Calculated properties

Rh4PtAl5 intermetallic (P4/mmm), (110) surface, 8.3 Å thick film by HISS (remark: doubtful: it includes the strain energy of another functional's geometry) → specific surface energy 2.0 J m⁻²
hafnium titanium arsenide (Hf3TiAs4) (P3m1), (11-20) surface, 7.4 Å thick film by PET-OMat-S (machine-learned potential) → specific surface energy 1.3 J m⁻²